First-principles data

* hexagonal ZrFeAs (P$\bar{6}$2m, hexagonal): LDA density 8.53 g/cm³, states at Fermi level 0.91 per eV per atom
* Na2GeIrO6 (P21/c): r2SCAN density 6.60 g/cm³, energy above competing phases 88 meV/atom, cohesive energy 4.39 eV/atom
* orthorhombic NaLa(CO$_3$)$_2$ (Pmc2$_1$, orthorhombic): PBE density 3.78 g/cm³, cohesive energy 6.13 eV/atom
* tetragonal KGdTe$_4$ (P4/nbm, tetragonal): r2SCAN density 5.62 g/cm³, energy above competing phases 1 meV/atom, cohesive energy 3.42 eV/atom
* Na2TcO3 (C2/m): r²SCAN+rVV10 density 4.76 g/cm³, energy above competing phases -80 meV/atom, cohesive energy 4.76 eV/atom
* tetragonal ScNi$_2$As$_2$ (I4/mmm, tetragonal): r2SCAN density 6.95 g/cm³, cohesive energy 4.48 eV/atom, states at Fermi level 0.31 per eV per atom
* cubic Cs$_2$ScInI$_6$ (Fm$\bar{3}$m, cubic): r²SCAN+rVV10 density 4.34 g/cm³, energy above competing phases 45 meV/atom, cohesive energy 3.10 eV/atom
* fluorite-type EuCl$_2$: r²SCAN+rVV10 density 4.52 g/cm³, energy above competing phases 24 meV/atom, cohesive energy 4.49 eV/atom; vs measured: EuCl2 (PbCl2 type, Pnma): density 4.9 g/cm³ (298 K, X-ray diffraction)
* trigonal HfSeS (P3m1, trigonal): PBE density 5.76 g/cm³, cohesive energy 5.49 eV/atom
* orthorhombic K$_2$NaAlAs$_2$ (Ibam, orthorhombic): r²SCAN+rVV10 density 2.89 g/cm³, energy above competing phases -64 meV/atom, cohesive energy 2.87 eV/atom; vs measured: density 2.85 g/cm³ (orthorhombic, X-ray density)
* orthorhombic AgCr$_2$Te$_3$I (Ima2, orthorhombic): r2SCAN density 6.07 g/cm³, cohesive energy 2.97 eV/atom
* monoclinic RaMnCrO$_4$ (Cc, monoclinic): r2SCAN density 5.58 g/cm³, energy above competing phases 114 meV/atom, cohesive energy 5.16 eV/atom
* monoclinic EuBeSbO$_5$ (C2/c, monoclinic): r2SCAN density 6.48 g/cm³, energy above competing phases 60 meV/atom, cohesive energy 5.27 eV/atom
* Na2TiPoO6 (R-3): r2SCAN density 5.62 g/cm³, cohesive energy 4.48 eV/atom
* Al2(BO3)F3 (P321): r2SCAN density 3.61 g/cm³, energy above competing phases 18 meV/atom, cohesive energy 6.10 eV/atom
* orthorhombic Ir$_4$BiAs$_3$ (Imm2, orthorhombic): r2SCAN density 14.37 g/cm³, energy above competing phases 248 meV/atom, cohesive energy 5.00 eV/atom, states at Fermi level 0.48 per eV per atom
* TlBr (Cmcm): vdW-DF-cx density 7.27 g/cm³, energy above competing phases 10 meV/atom; vs measured: TlBr (cubic, Pm-3m): density 7.557 g/cm³ (290.3 K)
* tetragonal Ag$_2$SiP$_2$ (I$\bar{4}$2d, tetragonal): r2SCAN density 5.53 g/cm³, energy above competing phases -15 meV/atom, cohesive energy 3.55 eV/atom
* monoclinic LiAgMnBr$_4$ (P2/m, monoclinic): r²SCAN+U+rVV10 density 4.71 g/cm³, energy above competing phases 13 meV/atom
* tetragonal BaPbF$_4$ (P4/mmm, tetragonal): r²SCAN+rVV10 density 6.38 g/cm³, energy above competing phases 14 meV/atom, cohesive energy 4.87 eV/atom
* NaV2O5 (Pmmn): r2SCAN density 3.51 g/cm³, energy above competing phases -19 meV/atom, cohesive energy 5.65 eV/atom; vs measured: NaV2O5 (α', Pmn21): density 3.47 g/cm³ (X-ray density from lattice constants)
* orthorhombic Cs$_3$GaPb$_4$ (Cmcm, orthorhombic): r2SCAN density 5.45 g/cm³, cohesive energy 2.32 eV/atom
* SrYbCuS3 (Cmcm): r2SCAN density 5.42 g/cm³, energy above competing phases -33 meV/atom, cohesive energy 4.58 eV/atom
* Li3TaTe4 (P-43m): r2SCAN density 4.04 g/cm³, energy above competing phases 37 meV/atom, cohesive energy 3.52 eV/atom